First-principles data

Calculations on an iron substitutional on silicon (FeSi) in 4H-SiC (4H polytype, charge 0, spin 2, on the hexagonal site of Si, about Cs symmetry, nucleus: Si with 4 C at 1.86 to 1.89 Å, 3.09 Å from the atom with the most spin, the higher in isotropic coupling's size of 2 such) with HSE06 yield a site spin magnetisation (Voronoi-cell integration) of 0.021 electrons, a s contribution to the site's PAW-sphere spin magnetisation of 0.003 electrons, a net p-electron spin within the atom's projector augmented-wave sphere of 0.005 electrons and a d-projected spin magnetization within the atom's PAW sphere of 0.006 electrons.
Calculations on cobalt on a lattice site (CoSi) in diamond cubic Si (#227) (charge 0, spin 1/2, about C3v symmetry, nucleus: Si with 4 Si at 2.35 to 2.36 Å, 5.91 Å from the atom with the most spin, mean of 3 alike) with r2SCAN on HSE06 geometries (remark: not fully relaxed; may be spin-contaminated) yield a site spin magnetisation (Voronoi-cell integration) of 0.018 electrons.